First-principles data

K₂PtTe₂ [Immm, #71] by r²SCAN+rVV10 => electron effective mass me* along the a direction 0.20 mₑ, electron effective mass along the c axis 0.49 mₑ, me* along b 1.5 mₑ
Nb2IrZn [Pmmm] by r2SCAN => mean Bader effective charge QB of Nb 0.88 e, mean Bader effective charge QB of Ir -1.43 e, mean Bader effective charge QB of Zn -0.32 e
Zr₂TiNi₂ [Immm, #71] by r2SCAN => formation enthalpy -0.31 eV atom⁻¹
Li₃NiIn₂O₆ [C2/m, #12] by r²SCAN+U => electron band mass 3.90 mₑ
La₂AgZn₅ [Cmcm, #63] by r2SCAN => average volume per atom 21.0 Å3/atom
Na₂Ga₂GeO₆ [C2/m, #12] by r2SCAN => average volume per atom 11.0 Å3/atom
MgSn(PO₄)₂ [C2/m, #12] by r2SCAN => effective mass of holes in the b direction 1.3 mₑ, hole effective mass along a direction 10° from [101] 3.6 mₑ, hole effective mass along a direction 21° from [101̄] 8.3 mₑ
BaMn₃As₃ [P6₃/m, #176] by r2SCAN => mean Bader atomic volume of barium 27.5 Å3, mean Bader atomic volume of manganese 12.7 Å3, mean Bader atomic volume of arsenic 29.7 Å3